First-principles data

intermetallic PdAg3, thin film exposing the (100) face, ~12 Å thick ({0001} of the parent hexagonal lattice), outermost Ag replaced by Li by hybrid DFT (HSE06) -> theoretical energy band gap 0.0 eV
(110)-oriented intermetallic TaAuAg surface (space group P4/nmm, #129), film thickness 4.0 Å by HISS -> theoretical energy band gap 0.0 eV
GeScTe, thin film exposing the (100) face, slab thickness of about 10 Å, surface indexed in the ordered cell by DFT (r2SCAN) -> theoretical energy band gap 0.0 eV
gold indium telluride AuInTe2 (space group P21, #4), (100)-oriented surface, film thickness 6.8 Å by hybrid DFT (HSE06) -> theoretical energy band gap 1.6 eV
La2PbI2 (space group C2/m) by PBE0 -> theoretical energy band gap 1.2 eV
potassium nickel selenide K2Ni3Se4 (space group Fddd, #70), (010)-oriented surface, film thickness 10.4 Å by hybrid DFT (HSE06) -> theoretical energy band gap 0.0 eV
(010)-oriented intermetallic Sc2Ru3Al surface (space group Cmmm, #65), film thickness 13.1 Å by hybrid DFT (HSE06) -> theoretical energy band gap 0.0 eV
tungsten boride W4B3, thin film exposing the (010) face, around 8 Å in thickness by hybrid DFT (HSE06) -> theoretical energy band gap 0.0 eV
(001)-oriented intermetallic YScPd surface (space group Pnma, #62), film thickness 12.5 Å by hybrid DFT (HSE06) -> theoretical energy band gap 0.0 eV
intermetallic PtCu (space group Pm-3m, #221) by hybrid DFT (HSE06) -> theoretical energy band gap 0.0 eV
TiCoAl (space group Cmcm), (001) surface, 4.0 Å film by HSE12s -> theoretical energy band gap 0.0 eV
nickel aluminum phosphide NiAlP, thin film exposing the (110) face, slab thickness of about 12 Å, indexed in the ordered cell, Al atoms nearest the surface replaced with In by DFT-PBEsol -> theoretical energy band gap 0.0 eV
potassium sodium gallium hydride KNa2GaH6 (space group Fm-3m, #225) by HSE12s -> theoretical energy band gap 2.3 eV
Ga4AlP3As2 (space group R3m), (11-20) surface, 7.8 Å film by HISS+SOC -> theoretical energy band gap 2.1 eV
intermetallic La2Pd6Al, thin film exposing the (10-10) face, slab thickness of about 10 Å, indexed in the ordered cell, La atoms nearest the surface replaced with Y by hybrid DFT (HSE06) -> theoretical energy band gap 0.0 eV
intermetallic CrPd4 (space group I4/m, #87) by HSEsol (remark: not the ground state) -> theoretical energy band gap 0.0 eV